compound & symmetry & system & theory & remark & result \\
\hline
rhombohedral ordered Sn$_{0.5}$Ge$_{0.5}$S$_{0.5}$Te$_{0.5}$ & R3m, rhombohedral & - & PBEsol & doubtful: it includes the strain energy of another functional's geometry & ΔE$_f$ -0.25 eV/atom \\
Zr6CN3 & R3 & F substituting for N (site 3 of 3), 1 in 9 & SevenNet-0 (machine-learned potential) & - & substitution energy E$_{sub}$ -0.60 eV \\